Calculated properties

compound & symmetry & case & theory & remark & result \\
\hline
Ti & P63/mmc & Ti vacancy at the prismatic ⟨a⟩ edge dislocation, Burgers vector 1/3⟨11-20⟩, line along [0001], glide plane (1-100), one defect per 9.2 Å of line & GGA-PBEsol & the same calculation in r2SCAN missed its lab check in other metals & defect–dislocation interaction energy, with attraction counted as positive 1.81 eV \\
amorphous SiO2 with 2.1 OSiMe3 and 2.1 OH per nm² & - & surface Si atom (bonded to O and 3 C; 1.4 Å below the surface's top heavy atom; one of 3 alike) & r2SCAN+rVV10 & one small patch, and a learned potential made the glass; the surface is metastable, as it has a lower form & bonded Si–O distance 1.67 Å; bonded Si–C distance 1.86 Å \\
InGaZnO$_{4}$ in the amorphous phase & - & O atom (neighbours Ga at 1.84 Å (which has 4 O), Zn at 2.04 Å (5 O), In at 2.13 Å (6 O)), defect-free, quenched sample 8, 1 eV broadening, energy scale calibrated to ZnO's measured peak & r2SCAN with a full core hole & such values missed their lab check; a learned potential made the glass & oxygen K-edge photoabsorption onset (defined by σ reaching 0.25 Mb) 531.68 eV; O K-edge XAS intensity-weighted average energy (IWAE, 528–548 eV) 538.69 eV; O K-edge XANES peak energy (peak 1 of 2) 534.3 eV; energy of the 2nd of 2 peaks in the O K-edge XANES 538.0 eV \\
Ir(111) under 1.5% of biaxial compression & - & - & GGA-PBEsol & - & electron work function 5.59 eV \\